1. CoGaRhS₄ (P4₁22): r²SCAN formation energy -0.62 eV per atom
2. KNa₅Te₃ (Cmcm): r²SCAN+rVV10 formation energy -1.09 eV per atom
3. CsBaUO₄ (I4mm): r²SCAN+U formation energy -3.10 eV per atom
4. Pd₈Ga₂S (C2/m): r²SCAN formation energy -0.43 eV per atom
5. MnPd₃In₂ (Cmmm): r²SCAN formation energy -0.55 eV per atom
6. RaCe₂EuO₆ (Pmc2₁): r²SCAN formation energy -3.39 eV per atom
7. NbIrGe (Pnma): r²SCAN formation energy -0.59 eV per atom
8. Ca3PbTe4 (Pmmm): r²SCAN+rVV10 formation energy -1.55 eV per atom
9. Ti₅FeSn₃ (Pbcm): r²SCAN formation energy -0.37 eV per atom
10. Ca2La3Ru (Immm): r²SCAN formation energy -0.14 eV per atom
11. Sc2ZrN3 (P-3m1): r²SCAN formation energy -2.13 eV per atom
12. Ni₆CuGa₅ (Cmmm): r²SCAN formation energy -0.33 eV per atom
13. MgWO4 (C2/c): r²SCAN formation energy -2.56 eV per atom; vs experiment: MgWO4 (P2/c): formation enthalpy = -2.6206 eV/atom (298 K)
14. BaCdNiF6 (P-31c): r²SCAN+U formation energy -2.97 eV per atom
15. CaMgCu (P2₁/c): r²SCAN formation energy -0.10 eV per atom
16. Suzuki-type Li₆MgCl₈ (Fm3̄m): r²SCAN formation energy -2.09 eV per atom
17. VTeSe₄ (C2/m): r²SCAN+rVV10 formation energy -0.41 eV per atom
18. CePu3Br8 (C2/m): r²SCAN+rVV10 formation energy -1.80 eV per atom
19. Zr₂Rh₅Ge (Pbam): r²SCAN formation energy -0.91 eV per atom
20. C₈H₁₁ClCuN₂O₃S (P1̄): r²SCAN+rVV10 formation energy -0.34 eV per atom
21. C₁₅H₁₁ClO₂ (P1̄): r²SCAN+rVV10 formation energy -0.12 eV per atom
22. Fe6Rh5Pd (Immm): r²SCAN formation energy -0.19 eV per atom
23. Li₃Np₃TiS₈ (R3̄m): r²SCAN formation energy -1.82 eV per atom
24. Cd6NiO8 (Fm-3m): r²SCAN+U formation energy -1.21 eV per atom